* Se_N substitutional at an N dangling-bond site with two Ga and one Al neighbour, near a SiO₂/polar-face Al₀.₂₅Ga₀.₇₅N interface, 1.1 Å into the Al0.25Ga0.75N from interface 2, the N face, (000-1), of Al0.25Ga0.75N against SiO2: HSE06 (remark: one site in one model; shallow levels aren't counted; a charge that is stable in HSE06 wasn't tried in r2SCAN) stable charge state q at EF = EV (Al₀.₂₅Ga₀.₇₅N) 1 e, stable charge state at the CBM of Al₀.₂₅Ga₀.₇₅N 0.00 e
* near-interface V_N, Si₃N₄ on the polar faces of Al₀.₂₅Ga₀.₇₅N, 1.5 Å into the amorphous Si3N4 from interface 1, the metal face, (0001), of Al0.25Ga0.75N against Si3N4, at a site bonded to 1 Ga + 2 Si: HSE06 (remark: one site in one model; shallow levels aren't counted; the defect moves or rebonds away from this site) stable charge state q at EF = EV (Al₀.₂₅Ga₀.₇₅N) 1 e, stable charge state at the CBM of Al₀.₂₅Ga₀.₇₅N -1 e